Calculated properties

[HSE06@PBE] MgZnSe2 [R3m]: computed band gap = 2.63 eV
[GGA-PBE] RhPtTi2 [P4/mmm], same cell size and shape as RhPtAl2: computed band gap = 0.00 eV
[GW (G0W0@PBE)] wurtzite aluminum nitride [P63mc]: computed band gap = 5.79 eV [expt.: band gap = 6.1 eV (direct)]
[mBJ] GeSiC2 [P-4m2], -1% biaxial strain in the (100) plane: computed band gap = 2.30 eV
[HSE06@PBE] magnesium aluminate spinel: computed band gap = 7.06 eV
[LDA] LiAsH6 [R-3]: computed band gap = 0.00 eV
[PBE0@PBE] CaCdC2O6 [R-3], same cell size and shape as CaMgC2O6: computed band gap = 6.91 eV
[GGA-PBEsol] SiO2 (silica) [Cc], at p = 3 GPa: computed band gap = 5.80 eV [expt.: SiO2 (hexagonal, P3121) at ambient pressure: band gap = 8.9 eV (direct)]